First-principles data

ωB97X-D3(BJ) run on the reactant complex of the gas-phase abstraction Rh(Me-amd)(CO)2 + Br → Rh(CH3NC(CH2)NCH3)(CO)2 + HBr, doublet; Me-amd: N,N'-dimethylacetamidinate finished: C-H internuclear distance for the bond broken in going from reactants to products = 1.10 Å, Mayer bond order for the carbon–hydrogen bond that undergoes cleavage in the reaction = 0.93, Br–H separation for the bond created by the reaction = 3.45 Å, MBO of the Br–H bond that forms in the reaction = 0.00
ωB97X-D3(BJ) run on reactant complex of the gas-phase abstraction Al(CH3CH(CH3)O)(CH3)2 + H → Al(CH3CH(CH2)O)(CH3)2 + H2, S = 1/2 finished: C-H internuclear distance for the bond broken in going from reactants to products = 1.10 Å, Mayer bond order for the carbon–hydrogen bond that undergoes cleavage in the reaction = 0.97, interatomic distance for the H-H bond made in the reaction = 3.76 Å, bond order (Mayer) of the H-H bond created by the reaction = 0.00
ωB97X-D3(BJ) run on abstraction reaction O + Cu(acac)2 → OH + Cu(CH3C(O)CHC(CH2)O)(acac) (gas phase), acac: acetylacetonate finished: bond length r(C–H) (reactant 1, reacting bond) = 1.10 Å, MBO(C–H) for the reacting bond in the first reactant = 0.95, net charge on the Cu atom in reactant 1 by Hirshfeld partitioning = 0.65 e, Hirshfeld charge of the reaction-site C atom in the first reactant = -0.11 e
ωB97X-D3(BJ) run on transition state of the gas-phase abstraction Sb(N(CH3)2)3 + NH2 → Sb(CH3NCH2)(N(CH3)2)2 + NH3, on the doublet surface finished: length of the breaking C–H bond = 1.21 Å, MBO(C–H) for the breaking bond = 0.70, interatomic distance R(N-H) of the incipient bond = 1.48 Å, forming-bond N-H Mayer BO = 0.33
ωB97X-D3(BJ) run on the gas-phase abstraction SiH(CH3)3 + NH2 → SiH(CH2)(CH3)2 + NH3 finished: bond length r(C–H) (reactant 1, reacting bond) = 1.10 Å, MBO(C–H) for the reacting bond in the first reactant = 0.93, Hirshfeld charge of the reaction-site C atom in the first reactant = -0.24 e
ωB97X-D3(BJ) run on the transition state of the gas-phase abstraction Al(C2H5)3 + Br → Al(C2H4)(C2H5)2 + HBr, doublet path finished: length of the breaking C–H bond = 1.76 Å, MBO(C–H) for the breaking bond = 0.20, interatomic distance R(Br-H) of the incipient bond = 1.53 Å, forming-bond Br-H Mayer BO = 0.69
ωB97X-D3(BJ) run on transition state of the gas-phase abstraction Ir(EtCp)(CO)2 + H → Ir(cyclo[C(CH2CH2)CHCHCHCH])(CO)2 + H2, on the doublet surface finished: length of the breaking C–H bond = 1.39 Å, MBO(C–H) for the breaking bond = 0.43, length of the forming H–H bond = 0.93 Å, Mayer bond order of the nascent H–H bond = 0.56